We ran r2SCAN+rVV10 on orthorhombic GeSe (100) covered by olivine-type BeAl2O4 (100) and found that its work of separation W_sep is 0.867 J m-2, its d_min (film–substrate) is 2.17 Å and its interface dipole barrier is 0.00917 eV.
When the rhombohedral CuAlO2 (01-12)/cubic InP (110) heterojunction is calculated with r2SCAN+rVV10 with HSE06 band edges, the Ev(CuAlO2) - Ev(InP) is -0.884 eV and the Ec(CuAlO2) - Ec(InP) is 1.23 eV.
We ran r2SCAN+rVV10 on rhombohedral BaTiO3 (11-20) covered by orthorhombic Hf3AlN (001) and found that its d_min (film–substrate) is 2.11 Å and its interface dipole barrier is 0.215 eV.
When P4/mmm TaRu(101) on Fm-3m CeO2(110) is calculated with r2SCAN+rVV10 with HSE06 band edges (remark: this method failed a lab check: a barrier's change between two metals on one substrate), the Schottky barrier to the conduction band is 0.682 eV and the Schottky barrier to the valence band is 2.80 eV.
When Fm-3m Ag(110) on I4/mmm Bi2O2Te(103) is calculated with r2SCAN+rVV10 with HSE06 band edges (remark: this method failed a lab check: a barrier's change between two metals on one substrate), the Schottky barrier to the valence band is 0.606 eV.
We ran HSE06 + spin-orbit coupling on In0.75Al0.25As0.3125P0.6875/In0.5625Al0.1875Ga0.25As on InP(001) and found that its Ec(In0.5625Al0.1875Ga0.25As) - Ec(In0.75Al0.25As0.3125P0.6875) is -0.333 eV, its Ev(In0.75Al0.25As0.3125P0.6875) - Ev(In0.5625Al0.1875Ga0.25As) is -0.291 eV, its calculated band gap Eg of In0.75Al0.25As0.3125P0.6875 is 1.51 eV and its calculated band gap Eg of In0.5625Al0.1875Ga0.25As is 0.882 eV.
When the orthorhombic GaO2H (100)/trigonal SiO2 (10-11) heterojunction, fit 2 is calculated with r2SCAN+rVV10 with HSE06 band edges, the Ev(GaO2H) - Ev(SiO2) is -0.220 eV and the Ec(GaO2H) - Ec(SiO2) is -2.56 eV.
We ran r2SCAN+rVV10 with HSE06 band edges on P63/mmc LiNbO2(0001) on P42/mnm GeO2(101) and found that its Ev(LiNbO2) - Ev(GeO2) is 3.41 eV and its Ec(LiNbO2) - Ec(GeO2) is 2.02 eV.
We ran r2SCAN+rVV10 on cubic CoSi (100) covered by cubic TiC (100) and found that its work of separation W_sep is 3.57 J m-2, its d_min (film–substrate) is 1.94 Å and its contact potential Vc is 0.0429 eV.
When the AlxGa1−xN (x = 0.375)/AlN heterojunction (substrate: Al0.375Ga0.625N(0001)) is calculated with HSE06 + spin-orbit coupling (remark: this method failed a lab check: barrier for holes), the Ev(Al0.375Ga0.625N) - Ev(AlN) is 0.306 eV.
We ran r2SCAN on the B6Co21Ga2(111) surface (Fm-3m, No. 225) and found that its γ_surf is 2.21 J m-2.
We ran r2SCAN+rVV10 with HSE06 band edges on F-43m CdS(100) on R-3m CuGaO2(01-12) and found that its Ev(CdS) - Ev(CuGaO2) is -0.592 eV and its Ec(CdS) - Ec(CuGaO2) is -0.923 eV.
We ran r2SCAN+rVV10 on Pa-3 PdSb2(100) on Fm-3m TaN(100) and found that its work of separation W_sep is 1.21 J m-2, its d_min (film–substrate) is 2.86 Å and its contact potential Vc is 1.43 eV.
When orthorhombic Sr3Sn2O7 (100) covered by tetragonal V3B2 (100) is calculated with r2SCAN+rVV10 (remark: this method failed a lab check: work of separation), the work of separation W_sep is 2.25 J m-2.
We ran r2SCAN+rVV10 on tetragonal SnO2 (110) covered by hexagonal ZnO (10-10) and found that its work of separation W_sep is 1.40 J m-2, its d_min (film–substrate) is 1.87 Å and its interface dipole barrier is -1.29 eV.
We ran r2SCAN+rVV10 on monolayer phosphorene/NbC (100) and found that its unrelaxed work of adhesion is 0.985 J m-2, its interfacial separation d_int is 2.91 Å, its contact work function is 3.72 eV and its change in vacuum level upon adsorption of the 2D material is 0.523 eV.